GGA-PBE predicts that the (101) surface of ZnZr$_2$ [I4/mmm, no. 139] (d$_{slab}$ = 12.6 Å) has a surface energy per unit area of 1.66 J m-2. GGA-PBEsol gives the (010) surface of YTaO$_4$ (yttrium tantalate) [P2/c, no. 13] (d$_{slab}$ = 5.4 Å) (remark: doubtful: it includes the strain energy of another functional's geometry) a surface energy per unit area of 0.76 J m-2. PET-OMAD-S (machine-learned potential) gives the (11$\bar{2}$0) surface of ordered HgS$_{0.5}$Se$_{0.5}$ [P3m1, no. 156] (d$_{slab}$ = 4.3 Å) a surface energy per unit area of 0.14 J m-2. revTPSS predicts that the (100) surface of ordered Sn$_{0.5}$Ge$_{0.5}$O$_2$ [Cmmm, no. 65] (d$_{slab}$ = 12.9 Å) (remark: doubtful: it includes the strain energy of another functional's geometry) has a surface energy per unit area of 1.12 J m-2. r²SCAN predicts that the (11$\bar{2}$0) surface of CoPtNi [P3m1, no. 156] (d$_{slab}$ = 6.6 Å) (remark: doubtful: it includes the strain energy of another functional's geometry) has a surface energy per unit area of 2.05 J m-2. LDA predicts that the (10-10) surface of wurtzite ZnS [P63mc] (13.1 Å film) (remark: doubtful: it includes the strain energy of another functional's geometry) has a surface energy per unit area of 0.57 J m-2. MACE-MPA-0+D3(BJ) (machine-learned potential) gives the (11$\bar{2}$0) surface of InAl$_2$NP$_2$ [P3m1, no. 156] (d$_{slab}$ = 7.5 Å) a surface energy per unit area of 0.52 J m-2. GGA-PBEsol predicts that the (100) surface of Hf$_4$N$_3$ [I4/mmm, no. 139] (d$_{slab}$ = 4.5 Å) (remark: doubtful: it includes the strain energy of another functional's geometry) has a surface energy per unit area of 1.93 J m-2. rSCAN predicts that the (110) surface of CaB6 [Pm-3m] (14.7 Å film) (remark: doubtful: it includes the strain energy of another functional's geometry) has a surface energy per unit area of 3.14 J m-2. r²SCAN gives the (101) surface of Th$_2$Ag [I4/mcm, no. 140] (d$_{slab}$ = 6.8 Å) a surface energy per unit area of 1.26 J m-2. LDA gives the (11$\bar{2}$0) surface of ordered Ga$_{0.5}$Al$_{0.5}$As$_{0.5}$Sb$_{0.5}$ [R3m, no. 160] (d$_{slab}$ = 10.6 Å) (remark: doubtful: it includes the strain energy of another functional's geometry) a surface energy per unit area of 0.71 J m-2. WC gives the (100) surface of Nb2AsP [Imm2] (8.5 Å film) (remark: doubtful: it includes the strain energy of another functional's geometry) a surface energy per unit area of 2.67 J m-2. PET-OMAD-S (machine-learned potential) gives the (100) surface of marcasite-type ruthenium diantimonide (d$_{slab}$ = 12.0 Å) a surface energy per unit area of 1.75 J m-2. RPBE gives the (010) surface of PdTeSe [C2/m] (5.9 Å film) (remark: doubtful: it includes the strain energy of another functional's geometry) a surface energy per unit area of 0.37 J m-2. r²SCAN gives the (110) surface of Zr5Te4 [I4/m] (22.8 Å film) a surface energy per unit area of 0.49 J m-2. GGA-PBEsol gives the (111) surface of Fe (iron) [Fm$\bar{3}$m, no. 225] (d$_{slab}$ = 7.9 Å) (remark: doubtful) a surface energy per unit area of 2.92 J m-2. Experimentally, Fe (α (bcc), Im-3m) has a mean surface energy of 2.2 J/m².